[HSE06] FrAsSe3 in P21, #4, (100) slab, 19.8 Å thin film: calculated direct gap E_g,dir = 1.492 eV